First-principles data

Crystal, Symmetry, System, Functional, Remark, Result
O on N's site in a stack of monoclinic ZrO2(010) between TiN(001) electrodes with 5.5 more O per nm², -, "at a depth of 4.3 Å into the electrode from interface 1, bonded to 6 Ti, 9.2×10¹³ cm⁻²", HSE06, one site in one model; only its sign was checked against measurements, electron barrier shift (positive for an increase in effective work function) -0.02 eV
HfF₄(100) surface, -, "reaction Hf* + 4 F* + SiH4(g) → Hf vacancy + HfHF3(g) + SiH3F(g) at a top Hf atom (originally bonded to 6 F), A = 1.52 nm² per surface cell", HSE06-D3(BJ)//r²SCAN+rVV10, r2SCAN+rVV10 missed its lab check on which materials etch, total reaction energy per atom removed 4.18 eV
metal-insulator-metal stack of amorphous HfO₂ and amorphous SiO₂ with TiN(001) electrodes (oxygen excess of 1.7 nm⁻²), -, O atom (bonded to 2 Hf at 1.97 to 2.01 Å and 1 Ti at 2.04 Å; 2.0 Å into the amorphous HfO2 from the electrode's outer plane) in a stack, r²SCAN ΔSCF, atoms' shifts narrowly missed their lab check; one small model of the interface; the oxide's binding energies are probably too high, BE(O 1s) from the Fermi level after calibration against a single measured line 530.84 eV
clean Cu(111), -, "RuO4 adsorbed on a full inhibitor layer of methanesulfonic acid (bound by MeSO3H → CH3SO3* + ½ H2; 5.4 per nm²), 1.48 nm² surface unit cell, gas-phase pressure of 10 Pa", transition-state theory on rev-vdW-DF2//r²SCAN+rVV10, "not checked against measurements; the adsorbed precursor has a lower state, perhaps behind a barrier; the adsorbed precursor is ionized, so this holds only at about one per cell; the inhibitors move aside, over an unknown barrier; the reference layer relaxed to a lower form; with estimated vibrations", "log10 of the equilibrium fractional coverage by the intact molecule at 250 °C, ignoring reactions -6.5"
an isolated pair of neutral Ti and La atoms, -, "lowest electronic state found, relative to the separate atoms", scalar-relativistic MP2, not checked against measurements, two-body interaction energy at 0.4 Å separation 3740.2 eV; two-body interaction energy at 0.45 Å separation 2713.2 eV; two-body interaction energy at 0.5 Å separation 1967.4 eV; two-body interaction energy at 0.6 Å separation 1065.9 eV; two-body interaction energy at 0.7 Å separation 624.0 eV; two-body interaction energy at 0.8 Å separation 390.8 eV
clean Mo(110), -, "reaction Mo(PhEt)2 → C16H19Mo* + H* (by C-H scission; Mo(PhEt)2 = bis(ethylbenzene)molybdenum) at a full inhibitor layer of aniline (bound by aniline → C6H6N* + ½ H2; 2.6 per nm²), less one molecule per cell,, slab cell with a surface area of 1.54 nm²", r²SCAN+rVV10, not checked against measurements; a spectator ligand has slipped on or left its metal; a structure isn't fully relaxed, "transition-state energy relative to the separated reactants -1.43 eV; TS energy on the inhibited surface relative to that on the uninhibited surface, each at its best site 2.10 eV; ΔE, separated reactants → adsorbed products -2.54 eV"
the reaction Al(CH3CH(CH2)CH3)3Br* → Al(CH3CH(CH2)CH3)3* + Br* on Al-terminated γ-TiAl(110), -, -, r²SCAN+rVV10//rev-vdW-DF2, "the same calculation in rev-vdW-DF2 missed its lab check; only an estimate, as no saddle converged; the slab's lower magnetic state isn't used", "intrinsic activation energy of the surface step, from the adsorbed reactant 0.46 eV"
amorphous indium gallium zinc oxide with an atomic ratio of In:Ga:Zn = 1:1:2, -, "Zn atom (neighbours O at 1.94, 1.95 and 1.99 Å; nearest metal Zn at 2.85 Å; 1.87 Å from the defect) at an O vacancy (charge +1; the missing O was bonded to 1 In, 1 Ga and 2 Zn; nearest metals Zn at 1.9 Å, Zn at 1.9 Å, In at 2.2 Å, Ga at 2.9 Å and Ga at 3.6 Å)", HSE06 on r²SCAN geometries, a learned potential made the glass; it may ionize in a larger cell; this form is never the stable one in HSE06, atomic s spin population ρ_s in the PAW sphere 0.044 electrons; p contribution to the atom's net spin in its projector augmented-wave (PAW) sphere 0.042 electrons; on-site d spin population (PAW sphere) 0.006 electrons
"OH/NH-covered β-Si₃N₄(0001), with 6.0 OH nm⁻² and 6.0 NH nm⁻²", -, "H2O adsorbed on a full inhibitor layer of (dimethylamino)trimethylsilane (bound by SiMe3(NMe2) + H* → SiC3H9* + C2H7N; 2.0 per nm²), slab cell with a surface area of 1.50 nm²", transition-state theory on ωB97M-V//r²SCAN+rVV10, r2SCAN+rVV10 missed its lab check on layers' densities and losses; the slab has a lower form, Arrhenius activation energy of molecular desorption at 250 °C 0.29 eV; log10 of the first-order rate constant for molecular desorption in s⁻¹ at 150 °C 12.3; log10 of the first-order rate constant for molecular desorption in s⁻¹ at 250 °C 13.0
"stack of α-In2Se3-type In2S3 (fourfold side down), α-In2Se3-type In2S3 (fourfold side up) and α-In2Se3-type In2S3 (fourfold side up) (bottom to top) in AbBcA BaCcB CbAaC stacking", -, "stacking listed bottom to top, anions in uppercase", r²SCAN+rVV10, not checked against measurements, lattice constant set equal to that of the freestanding monolayer 3.868 angstrom; magnitude of the electrostatic potential step across a lone α-In2Se3-type In2S3 layer on this lattice 1.64 V
reaction Mo(NH3)(Cp)* → Mo(Cp)* + NH3* on Mo/N-terminated β-Mo2N(001), -, -, harmonic transition-state theory on RPBE//rev-vdW-DF2, the program warned about an electronic state, "common logarithm of the rate constant of the back reaction in s⁻¹ per site, at 300 °C and unit coverages 3.0"
Pd₂Be, "I4/mmm, tetragonal", structure optimized with r2SCAN, PBEsol + Boltzmann transport with a constant mean free path, the same calculation in r2SCAN missed its lab check; a component's sign depends on the scattering that is assumed, "295 K ordinary Hall coeff. (low field, B along a, − for electrons, + for holes) -0.780 ×10⁻¹⁰ m³/C; ordinary weak-field Hall coefficient at 295 K with the field along the c axis (negative for electron-like carriers) 1.50 ×10⁻¹⁰ m³/C; direction-averaged ordinary low-field Hall coefficient R_H at 295 K (negative for electrons) -0.021 ×10⁻¹⁰ m³/C"
"amorphous SiOCN (hydrogen content 11 at.%, cell composition Si₄₀O₄₀N₁₈C₁₀H₁₄)", -, "reaction Si-O + H2 → Si-H + H-O of one molecule with one Si-O bond, at one 1.63 Å bond picked as typical, with the attacked Si bonded to 2 O, 1 N and 1 C, and the leaving O to 2 Si at an angle of 126° to the bond, at the transition state", r²SCAN+rVV10, the glass is a bond-switching model; the attacked bond doesn't fully break, partial charge of the attacked silicon from Bader analysis 3.00 e; Bader charge on the leaving O atom -1.54 e; Bader charge of the molecule-derived attacking H -0.57 e; transferred-H Bader charge 0.51 e
gaseous BBr, -, name: boron monobromide, r²SCAN-D4//ωB97X-D3(BJ), not checked against measurements, adiabatic electron affinity (AEA) 0.43 eV; anion vertical electron detachment energy (VEDE) 0.69 eV
the gas-phase dissociative ionization e⁻ + Ga(C5Me5) → Ga + C5Me5⁺ + 2 e⁻, -, -, PBE0-D3(BJ)//ωB97X-D3(BJ), not checked against measurements, thermochemical threshold E_th(0 K) 9.99 eV
cubic BAs, -, "Mo_B, charge state +1, 2 unpaired electrons, free-carrier scattering neglected, defect concentration 1 × 10²⁰ cm⁻³", PBEsol (partly with r²SCAN force constants) + T-matrix and Boltzmann transport, "the same calculation in r2SCAN missed its lab check on dopants that give free carriers; leaves out scattering by the defect's spin or reorientation; from a small supercell, whose images affect the defect strongly", "lattice thermal conductivity suppression (1 − κ_L/κ_L,0) at 300 K 91 %; added lattice thermal resistivity Δ(1/κ_L) at 300 K 8.1 m K/kW"